Computed values

r2SCAN+rVV10 predicts that ZrS2(0001) covered by CdZnTe2(112) [zincblende (110)] has a work of separation (WoS) of 0.19 J/m2, a shortest nearest-neighbour distance across the interface of 3.51 Å and a dipole-induced potential shift at the interface of -0.13 eV. r2SCAN+rVV10 predicts that SrTiO3(110) covered by Sr3As4(010) has a work of separation (WoS) of 1.11 J/m2, a shortest nearest-neighbour distance across the interface of 2.28 Å and a dipole-induced potential shift at the interface of -0.39 eV. r2SCAN+rVV10 predicts that MgI2(0001) covered by LiPd(10-11) (remark: this method failed a lab check: work of separation) has a work of separation (WoS) of 0.30 J/m2. r2SCAN+rVV10 gives Ag2BaSnSe4(010) covered by Zr(10-10) (remark: this method failed a lab check: work of separation) a work of separation (WoS) of 2.60 J/m2. r2SCAN+rVV10 predicts that CuAlSe2(110) covered by MgSiAs2(110) has an interfacial separation energy per unit area of 0.66 J/m2, a smallest atom-to-atom distance between the two slabs of 2.24 Å and a dipole-induced energy shift at the interface of -0.29 eV. r2SCAN+rVV10 predicts that Ta2Si(101) covered by PdCoO2(0001) has a work of separation (WoS) of 5.67 J/m2, a shortest nearest-neighbour distance across the interface of 2.30 Å and a ΔΦ (PdCoO2 relative to Ta2Si) of 0.37 eV. r2SCAN+rVV10 gives MgO(100) covered by Pt2Te3(0001) (remark: this method failed a lab check: work of separation) a work of separation (WoS) of 0.35 J/m2. r2SCAN+rVV10 gives AgIn5Se8(001) covered by ZnTe(100) a work of separation (WoS) of 0.71 J/m2, a shortest nearest-neighbour distance across the interface of 2.55 Å and a dipole-induced potential shift at the interface of 0.43 eV. r2SCAN+rVV10 gives the Ni(111)/MgCO3(10−14) interface (remark: this method failed a lab check: a work of adhesion's change between two substrates) an interfacial cleavage energy of 0.64 J/m2, an adhesion energy Wad (capped at twice the metal's surface energy) of 0.64 J/m2 and a Young's contact angle of 138 °. r2SCAN+rVV10 gives rhombohedral Al2O3(11-23) covered by c-BN(100) a work of separation (WoS) of 3.22 J/m2, a shortest nearest-neighbour distance across the interface of 1.45 Å and a dipole-induced potential shift at the interface of 1.76 eV. r2SCAN+rVV10 gives B6P(0001) covered by Tm(0001) (remark: this method failed a lab check: work of separation) a work of separation (WoS) of 4.07 J/m2. r2SCAN+rVV10 predicts that R-3m GeSb2Te4(0001) on Cmc21 Rb2S3(110) has a work of separation (WoS) of 0.22 J/m2, a shortest nearest-neighbour distance across the interface of 3.41 Å and a dipole-induced potential shift at the interface of 0.86 eV. r2SCAN+rVV10 gives Ca2V2O7(001) covered by WSe2(0001) a work of separation (WoS) of 0.35 J/m2, a shortest nearest-neighbour distance across the interface of 2.89 Å and a dipole-induced potential shift at the interface of -0.09 eV. r2SCAN+rVV10 predicts that the Sc(0001)/AlF3(11−20) interface (remark: the interface didn't stay intact; this method failed its lab check) has an interfacial cleavage energy of 1.57 J/m2, an adhesion energy Wad (capped at twice the metal's surface energy) of 1.57 J/m2 and a Young's contact angle of 87 °. r2SCAN+rVV10 predicts that InPO4(112) covered by NaMgAs(101) has a work of separation (WoS) of 1.04 J/m2, a shortest nearest-neighbour distance across the interface of 1.95 Å and a dipole-induced potential shift at the interface of -1.64 eV. r2SCAN+rVV10 predicts that Pm-3m LaB6(111) on P-4m2 InGaAs2(100) [zincblende (110)] (remark: this method failed a lab check: work of separation) has a work of separation (WoS) of 0.70 J/m2. r2SCAN+rVV10 gives the CuPd(110)/VN(001) interface an interfacial cleavage energy of 2.06 J/m2, an adhesion energy Wad (capped at twice the metal's surface energy) of 2.06 J/m2, a Young's contact angle of 87 ° and an interfacial distance of 2.21 Å. r2SCAN+rVV10 gives the CuAu(101)/SrMoO4(112) interface (remark: this method failed a lab check: a work of adhesion's change between two substrates) an interfacial cleavage energy of 0.67 J/m2, an adhesion energy Wad (capped at twice the metal's surface energy) of 0.67 J/m2 and a Young's contact angle of 121 °. r2SCAN+rVV10 gives W(110) on SrO-ended SrTiO3(001) (cubic perovskite structure) (remark: the interface didn't stay intact; this method failed a lab check: a work of adhesion's change between two substrates) an interfacial cleavage energy of 1.17 J/m2, an adhesion energy Wad (capped at twice the metal's surface energy) of 1.17 J/m2 and a Young's contact angle of 135 °. r2SCAN+rVV10 predicts that Al3Sc(111) on Al-ended Ti2AlN(0001) (211 MAX structure) has an interfacial cleavage energy of 2.38 J/m2, an adhesion energy Wad (capped at twice the metal's surface energy) of 2.38 J/m2, a Young's contact angle of 54 ° and an interfacial distance of 2.38 Å. r2SCAN+rVV10 predicts that orthorhombic BiVO4(010) covered by InGaN2(010) [wurtzite (10-10)] has a work of separation (WoS) of 1.18 J/m2, a shortest nearest-neighbour distance across the interface of 2.14 Å and a dipole-induced potential shift at the interface of -0.72 eV. r2SCAN+rVV10 gives CaGe2O5(10-1) covered by TaN(11-20) (P-6m2) (remark: this method failed a lab check: work of separation) a work of separation (WoS) of 3.10 J/m2. r2SCAN+rVV10 gives the Pt(111)/SrF2(110) interface (remark: this method failed a lab check: a work of adhesion's change between two substrates) an interfacial cleavage energy of 0.54 J/m2, an adhesion energy Wad (capped at twice the metal's surface energy) of 0.54 J/m2 and a Young's contact angle of 138 °. r2SCAN+rVV10 gives Cu(111) on TaC(001) (rock salt structure) an interfacial cleavage energy of 2.53 J/m2, an adhesion energy Wad (capped at twice the metal's surface energy) of 2.53 J/m2, a Young's contact angle of 69 ° and an interfacial distance of 2.27 Å. r2SCAN+rVV10 predicts that AgGaTe2(103) covered by Na3P(10-11) has a work of separation (WoS) of 0.89 J/m2, a shortest nearest-neighbour distance across the interface of 2.30 Å and a dipole-induced potential shift at the interface of -2.69 eV. r2SCAN+rVV10 gives I4/mmm HfH2(101) on Pm-3m RuAl(110) a work of separation (WoS) of 3.67 J/m2, a shortest nearest-neighbour distance across the interface of 1.77 Å and a ΔΦ (HfH2 relative to RuAl) of -1.09 eV. r2SCAN+rVV10 gives Sr2Ta2O7(010) covered by RhTe(10-10) (remark: this method failed a lab check: work of separation) a work of separation (WoS) of 0.39 J/m2. r2SCAN+rVV10 gives Ca3SnO(100) covered by V5Si3(100) (remark: this method failed a lab check: work of separation) a work of separation (WoS) of 2.37 J/m2. r2SCAN+rVV10 gives P41212 TeO2(110) on I41/a CaZnF4(112) a work of separation (WoS) of 0.72 J/m2, a shortest nearest-neighbour distance across the interface of 1.91 Å and a dipole-induced potential shift at the interface of -0.71 eV. r2SCAN+rVV10 gives HgCdO2(11-1) covered by ScNi2(100) (remark: this method failed a lab check: work of separation) a work of separation (WoS) of 4.05 J/m2. r2SCAN+rVV10 predicts that La(001) on Ta2C(01−11) (anti-CdI2 structure) has an interfacial cleavage energy of 2.55 J/m2, an adhesion energy Wad (capped at twice the metal's surface energy) of 1.68 J/m2, a Young's contact angle of 0 ° and an interfacial distance of 2.57 Å. r2SCAN+rVV10 gives AgSbF6(100) covered by RbCaF3(100) a work of separation (WoS) of 0.80 J/m2, a shortest nearest-neighbour distance across the interface of 2.38 Å and a dipole-induced potential shift at the interface of -1.09 eV.